Calculated properties

[r2SCAN+rVV10] ZrSeS2 (space group Pm) (remark: or more): hole mass in the heaviest direction = 50 mₑ
[a calculation of effective masses (r2SCAN on HSE06+D3's structure, without spin-orbit coupling)] rhombohedral YI3 (space group R-3): hole mass in the heaviest direction = 1.99 mₑ, holes' distance to the next band at their edge = 0.15 eV, electrons' least distance to the next band, among the states near their edge = 0.03 eV, holes' least distance to the next band, among the states near their edge = 0.06 eV, mean mass of the heavier carrier in r2SCAN = 1.33 mₑ
[r2SCAN+rVV10] monoclinic RhBr3 (space group C2/m): hole mass in the heaviest direction = 3.11 mₑ, holes' distance to the next band at their edge = 0.41 eV, electrons' least distance to the next band, among the states near their edge = 0.04 eV, holes' least distance to the next band, among the states near their edge = 0.15 eV, electron mass in the lightest direction within the layers = 1.95 mₑ, ratio of the heaviest to the lightest electron mass within the layers = 1.0
[r2SCAN meta-GGA] Mn2ZnAs2 (space group P42/nmc): hole mass in the heaviest direction = 3.65 mₑ, holes' distance to the next band at their edge = 0.00 eV, electrons' least distance to the next band, among the states near their edge = 0.04 eV, holes' least distance to the next band, among the states near their edge = 0.00 eV
[r2SCAN meta-GGA] SrCoO2 (space group Fmmm) (remark: or more): hole mass in the heaviest direction = 50 mₑ
[r2SCAN+rVV10] orthorhombic BaSiN2 (space group Cmce): hole mass in the heaviest direction = 5.25 mₑ, holes' distance to the next band at their edge = 0.39 eV, electrons' least distance to the next band, among the states near their edge = 0.00 eV, holes' least distance to the next band, among the states near their edge = 0.20 eV
[r2SCAN meta-GGA] dolomite-type CaSn(BO3)2: hole mass in the heaviest direction = 9.29 mₑ, holes' distance to the next band at their edge = 0.32 eV, electrons' least distance to the next band, among the states near their edge = 2.68 eV, holes' least distance to the next band, among the states near their edge = 0.02 eV, distance from the electrons' edge to the other spin's = 0.00 eV, distance from the holes' edge to the other spin's = 0.00 eV
[r2SCAN+rVV10] tetragonal BiSI (space group P4/nmm) (remark: or more): hole mass in the heaviest direction = 50 mₑ
[r2SCAN meta-GGA] NaSrYWO6 (space group F-43m): hole mass in the heaviest direction = 2.34 mₑ, holes' distance to the next band at their edge = 0.00 eV, electrons' least distance to the next band, among the states near their edge = 0.00 eV, holes' least distance to the next band, among the states near their edge = 0.00 eV
[r2SCAN meta-GGA] monoclinic AgCrGeS4 (space group P2/m): hole mass in the heaviest direction = 1.47 mₑ, holes' distance to the next band at their edge = 0.58 eV, electrons' least distance to the next band, among the states near their edge = 0.80 eV, holes' least distance to the next band, among the states near their edge = 0.48 eV
[r2SCAN+D4] orthorhombic Li3Au(OH)2 (space group Pmmn) (remark: or more): hole mass in the heaviest direction = 50 mₑ
[r2SCAN meta-GGA] trigonal CaMg2N2 (space group P-3m1): hole mass in the heaviest direction = 1.99 mₑ, holes' distance to the next band at their edge = 0.07 eV, least vertical distance from the electrons' band to the next, near its edge = 2.16 eV, holes' least distance to the next band, among the states near their edge = 0.00 eV, distance from the electrons' edge to the other spin's = 0.00 eV, distance from the holes' edge to the other spin's = 0.00 eV
[r2SCAN+rVV10] cubic ordered CsHg0.5Cd0.5Cl3 (space group Fm-3m): hole mass in the heaviest direction = 0.67 mₑ, holes' distance to the next band at their edge = 0.00 eV, electrons' least distance to the next band, among the states near their edge = 4.89 eV, holes' least distance to the next band, among the states near their edge = 0.00 eV, greatest mass of either carrier in any direction = 0.67 mₑ, greater of the two carriers' density-of-states masses = 4.20 mₑ
[r2SCAN+rVV10] 6H-SiC (space group P63mc): hole mass in the heaviest direction = 1.28 mₑ, holes' distance to the next band at their edge = 0.00 eV, electrons' least distance to the next band, among the states near their edge = 0.00 eV, holes' least distance to the next band, among the states near their edge = 0.00 eV, complexity factor of the electrons = 7.2 [experimental value: hole mass = 1 m_e (6H, p-type, Hall measurements)]
[r2SCAN meta-GGA] trigonal Li5ReO6 (space group P3112): hole mass in the heaviest direction = 7.64 mₑ, holes' distance to the next band at their edge = 0.13 eV, electrons' least distance to the next band, among the states near their edge = 0.07 eV, holes' least distance to the next band, among the states near their edge = 0.01 eV, distance from the electrons' edge to the other spin's = 0.00 eV, distance from the holes' edge to the other spin's = 0.00 eV
[r2SCAN+rVV10] orthorhombic Rb2AgBr3 (space group Pnma) (remark: or more): hole mass in the heaviest direction = 50 mₑ